First-principles data

Calculations on a Zn atom (neighbours O at 1.86, 1.88 and 2.00 Å; nearest metal Zn at 3.00 Å; 1.99 Å from the defect) at an O vacancy (charge +1; the missing O was bonded to 2 In and 2 Zn; nearest metals Zn at 2.0 Å, In at 2.1 Å, In at 2.3 Å, Zn at 2.5 Å and In at 3.2 Å) in amorphous In-Ga-Zn-O (In:Ga:Zn = 1:1:2) with LAK on r2SCAN geometries (remark: not checked against measurements; a learned potential made the glass; the isotropic part lacks core polarization; this form is never the stable one in HSE06) yield an isotropic ⁶⁷Zn hyperfine coupling of 30.4 MHz, a principal ⁶⁷Zn hyperfine value (smallest in size) of 23.5 MHz, a principal ⁶⁷Zn hyperfine value (middle in size) of 27.0 MHz and a principal ⁶⁷Zn hyperfine value (largest in size) of 40.8 MHz.
Calculations on a Zn atom (neighbours O at 1.95, 2.00, 2.01 and 2.02 Å; nearest metal Ga at 2.84 Å; 4.79 Å from the defect) at an O vacancy (charge +1; the missing O was bonded to 1 Ga and 2 Zn; nearest metals Ga at 1.7 Å, Zn at 1.9 Å, Zn at 2.3 Å, Zn at 3.3 Å and Zn at 3.6 Å) in amorphous Ga-Zn oxide (Ga:Zn = 1:5) with HSE06 on r2SCAN geometries (remark: not checked against measurements; a learned potential made the glass; the structure isn't a minimum in HSE06; the isotropic part lacks core polarization; this form is never the stable one in HSE06) yield an isotropic ⁶⁷Zn hyperfine coupling of 9.5 MHz, a principal ⁶⁷Zn hyperfine value (smallest in size) of 8.8 MHz, a principal ⁶⁷Zn hyperfine value (middle in size) of 8.9 MHz and a principal ⁶⁷Zn hyperfine value (largest in size) of 10.9 MHz.
With HSE06 on r2SCAN geometries, we obtain for a Zn atom (neighbours O at 1.87, 1.99, 1.99 and 2.07 Å; nearest metal Ga at 2.93 Å; 2.57 Å from the defect) at interstitial H (charge 0; as H on metal; nearest metals Zn at 2.0 Å, Ga at 2.5 Å, Zn at 2.6 Å, Ga at 2.8 Å and Ga at 3.2 Å) in InGaZnO₄ in the amorphous phase (remark: a learned potential made the glass; the structure isn't a minimum in HSE06; the isotropic part lacks core polarization; this form is never the stable one in HSE06) an isotropic ⁶⁷Zn hyperfine coupling of -9.9 MHz, a principal ⁶⁷Zn hyperfine value (smallest in size) of -9.5 MHz, a principal ⁶⁷Zn hyperfine value (middle in size) of -9.8 MHz and a principal ⁶⁷Zn hyperfine value (largest in size) of -10.3 MHz.
With LAK on r2SCAN geometries, we obtain for a Zn atom (neighbours O at 1.92, 1.95 and 2.33 Å; H at 1.65 Å; nearest metal Zn at 2.90 Å; 1.65 Å from the defect) at an O vacancy holding one H (charge 0; as H on metal; the missing O was bonded to 1 In, 1 Ga and 1 Zn; nearest metals Zn at 1.8 Å, Ga at 1.8 Å, In at 2.5 Å, Ga at 3.1 Å and Zn at 3.2 Å) in amorphous In-Ga-Zn-O (In:Ga:Zn = 1:3:2) (remark: not checked against measurements; a learned potential made the glass; the isotropic part lacks core polarization; this form is never the stable one in HSE06) an isotropic ⁶⁷Zn hyperfine coupling of -17.0 MHz, a principal ⁶⁷Zn hyperfine value (smallest in size) of -9.6 MHz, a principal ⁶⁷Zn hyperfine value (middle in size) of -19.5 MHz and a principal ⁶⁷Zn hyperfine value (largest in size) of -21.8 MHz.
With HSE06 on r2SCAN geometries, we obtain for a Zn atom (neighbours O at 1.92, 1.97 and 1.98 Å; nearest metal Zn at 2.99 Å; 1.75 Å from the defect) at an O vacancy (charge +1; the missing O was bonded to 1 Ga and 2 Zn; nearest metals Zn at 1.8 Å, Ga at 1.8 Å, Ga at 2.8 Å, Zn at 2.9 Å and Zn at 3.4 Å) in amorphous In-Ga-Zn-O (In:Ga:Zn = 1:3:6) (remark: not checked against measurements; a learned potential made the glass; it may ionize in a larger cell; the isotropic part lacks core polarization; this form is never the stable one in HSE06) an isotropic ⁶⁷Zn hyperfine coupling of 249 MHz, a principal ⁶⁷Zn hyperfine value (smallest in size) of 241 MHz, a principal ⁶⁷Zn hyperfine value (middle in size) of 241 MHz and a principal ⁶⁷Zn hyperfine value (largest in size) of 266 MHz.
With LAK on r2SCAN geometries, we obtain for a Zn atom (neighbours O at 1.94, 1.95 and 2.06 Å; nearest metal Zn at 2.71 Å; 1.71 Å from the defect) at an O vacancy (charge +1; the missing O was bonded to 1 In and 2 Zn; nearest metals Zn at 1.6 Å, Zn at 1.7 Å, Zn at 2.7 Å, In at 3.0 Å and In at 3.1 Å) in amorphous In-Ga-Zn oxide (In:Ga:Zn = 1:1:4) (remark: not checked against measurements; a learned potential made the glass; it may ionize in a larger cell; the isotropic part lacks core polarization; this form is never the stable one in HSE06) an isotropic ⁶⁷Zn hyperfine coupling of 222 MHz, a principal ⁶⁷Zn hyperfine value (smallest in size) of 210 MHz, a principal ⁶⁷Zn hyperfine value (middle in size) of 216 MHz and a principal ⁶⁷Zn hyperfine value (largest in size) of 241 MHz.
Calculations on a Zn atom (neighbours O at 1.98, 2.03, 2.05, 2.12 and 2.27 Å; H at 1.72 Å; nearest metal Zn at 2.73 Å; 1.72 Å from the defect) at interstitial H (charge 0; as H on metal; nearest metals Zn at 1.7 Å, Ga at 1.9 Å, Ga at 2.7 Å, Zn at 2.9 Å and Ga at 2.9 Å) in amorphous Ga-Zn oxide (Ga:Zn = 1:2) with r²SCAN (remark: a learned potential made the glass; the structure isn't a minimum in HSE06; the isotropic part lacks core polarization; this form is never the stable one in HSE06) yield an isotropic ⁶⁷Zn hyperfine coupling of -37.9 MHz, a principal ⁶⁷Zn hyperfine value (smallest in size) of -21.3 MHz, a principal ⁶⁷Zn hyperfine value (middle in size) of -40.6 MHz and a principal ⁶⁷Zn hyperfine value (largest in size) of -51.8 MHz.
Calculations on a Zn atom (neighbours O at 1.91 and 1.94 Å; H at 1.67 and 1.70 Å; nearest metal Zn at 2.79 Å; 1.67 Å from the defect) at an O vacancy holding two H (charge +1; as two H on metals; the missing O was bonded to 4 Zn; nearest metals Zn at 1.7 Å, Zn at 2.0 Å, Zn at 2.5 Å, Zn at 3.2 Å and Zn at 3.5 Å) in amorphous InZnO_x (In/Zn = 1/3) with HSE06 on r2SCAN geometries (remark: a learned potential made the glass; the structure isn't a minimum in HSE06; the isotropic part lacks core polarization; this form is never the stable one in HSE06) yield an isotropic ⁶⁷Zn hyperfine coupling of -7.3 MHz, a principal ⁶⁷Zn hyperfine value (smallest in size) of 13.2 MHz, a principal ⁶⁷Zn hyperfine value (middle in size) of -16.5 MHz and a principal ⁶⁷Zn hyperfine value (largest in size) of -18.6 MHz.
With HSE06 on r2SCAN geometries, we obtain for a Zn atom (neighbours O at 1.97, 1.99 and 2.01 Å; H at 1.67 Å; nearest metal Zn at 3.00 Å; 1.67 Å from the defect) at interstitial H (charge 0; as H on metal; nearest metals Zn at 1.7 Å, Zn at 1.7 Å, In at 2.8 Å, Zn at 3.0 Å and In at 3.0 Å) in amorphous InZnO_x (In/Zn = 1/5) (remark: a learned potential made the glass; the structure isn't a minimum in HSE06; the isotropic part lacks core polarization; this form is never the stable one in HSE06) an isotropic ⁶⁷Zn hyperfine coupling of -40.7 MHz, a principal ⁶⁷Zn hyperfine value (smallest in size) of -30.3 MHz, a principal ⁶⁷Zn hyperfine value (middle in size) of -41.8 MHz and a principal ⁶⁷Zn hyperfine value (largest in size) of -49.9 MHz.
Calculations on a Zn atom (neighbours O at 1.94, 1.97, 1.97 and 2.04 Å; nearest metal Zn at 2.97 Å; 2.79 Å from the defect) at interstitial H (charge 0; as H on metal; nearest metals Zn at 1.8 Å, Zn at 1.9 Å, Zn at 2.2 Å, Zn at 2.6 Å and Zn at 2.8 Å) in amorphous Ga-Zn oxide (Ga:Zn = 1:1) with r²SCAN (remark: a learned potential made the glass; the structure isn't a minimum in HSE06; the isotropic part lacks core polarization; this form is never the stable one in HSE06) yield an isotropic ⁶⁷Zn hyperfine coupling of -6.4 MHz, a principal ⁶⁷Zn hyperfine value (smallest in size) of -5.6 MHz, a principal ⁶⁷Zn hyperfine value (middle in size) of -6.4 MHz and a principal ⁶⁷Zn hyperfine value (largest in size) of -7.0 MHz.
With HSE06 on r2SCAN geometries, we obtain for a Zn atom (neighbours O at 1.97, 2.00, 2.10 and 2.18 Å; H at 1.70 Å; nearest metal In at 3.16 Å; 1.7 Å from the defect) at interstitial H (charge 0; as H on metal; nearest metals Zn at 1.7 Å, Zn at 2.0 Å, In at 2.9 Å, In at 3.0 Å and In at 3.2 Å) in amorphous In-Ga-Zn-O (In:Ga:Zn = 3:1:1) (remark: a learned potential made the glass; the structure isn't a minimum in HSE06; the isotropic part lacks core polarization; this form is never the stable one in HSE06) an isotropic ⁶⁷Zn hyperfine coupling of 20.2 MHz, a principal ⁶⁷Zn hyperfine value (smallest in size) of 5.9 MHz, a principal ⁶⁷Zn hyperfine value (middle in size) of 13.1 MHz and a principal ⁶⁷Zn hyperfine value (largest in size) of 41.5 MHz.
With r²SCAN, we obtain for a Zn atom (neighbours O at 1.94, 1.95, 2.02 and 2.05 Å; H at 1.85 Å; nearest metal Zn at 2.75 Å; 1.85 Å from the defect) at interstitial H (charge 0; as H on metal; nearest metals Zn at 1.8 Å, Zn at 1.9 Å, Zn at 2.4 Å, In at 2.6 Å and In at 2.9 Å) in amorphous InZnO_x (In/Zn = 2/1) (remark: a learned potential made the glass; the structure isn't a minimum in HSE06; the isotropic part lacks core polarization; this form is never the stable one in HSE06) an isotropic ⁶⁷Zn hyperfine coupling of -50.7 MHz, a principal ⁶⁷Zn hyperfine value (smallest in size) of -41.9 MHz, a principal ⁶⁷Zn hyperfine value (middle in size) of -47.6 MHz and a principal ⁶⁷Zn hyperfine value (largest in size) of -62.8 MHz.